## Hf0.93La0.07Ox glass
r2SCAN+rVV10 results
remark: a learned potential made the glass
phonon heat capacity C_v(500 K) in the harmonic approximation: 0.320 kJ/(kg K)
phonon heat capacity C_v(600 K) in the harmonic approximation: 0.330 kJ/(kg K)

## glassy Fe0.84B0.1Ni0.06
r2SCAN results
remark: a learned potential made the glass
phonon heat capacity C_v(500 K) in the harmonic approximation: 0.463 kJ/(kg K)
phonon heat capacity C_v(600 K) in the harmonic approximation: 0.469 kJ/(kg K)

## Zn0.4Sn0.31Al0.19Ga0.1Ox glass
r2SCAN+rVV10 results
remark: a learned potential made the glass
phonon heat capacity C_v(500 K) in the harmonic approximation: 0.553 kJ/(kg K)
phonon heat capacity C_v(600 K) in the harmonic approximation: 0.572 kJ/(kg K)

## amorphous Zr87Sc13 oxynitride with 49% N
r2SCAN+rVV10 results
remark: a learned potential made the glass
phonon heat capacity C_v(500 K) in the harmonic approximation: 0.525 kJ/(kg K)
phonon heat capacity C_v(600 K) in the harmonic approximation: 0.542 kJ/(kg K)